{"formula": "Ti3NbN4", "sg": "Pm-3m, No. 221", "xc": "r2SCAN", "mean imaginary part of the interband dielectric function from 800 to 2500 nm": 11}